Simulation summary

Within r²SCAN+rVV10, K13Sc24S40 (R-3m) is found to have an elongation of the crystal's equilibrium form of 1, an ECS flatness of 1.23, an area-weighted mean surface energy from the Wulff construction of 0.58 J m⁻², an energy of formation of a 5 nm nanocrystal of -1.971 eV/atom and a sphericity of the equilibrium crystal shape of 0.85.